Calculated properties

formula & system & theory & remark & mean static electronic polarizability ⟨α⟩ [Å3] \\
\hline
gaseous Ti(SiH3)(NMe2)3 & name: tris(dimethylamido)(silyl)titanium & ωB97M-V without VV10//ωB97X-D3(BJ) & not checked against measurements & 27.2 \\
gaseous ScCl3(py) & name: trichloro(pyridine)scandium & ωB97M-V without VV10//ωB97X-D3(BJ) & not checked against measurements & 20.6 \\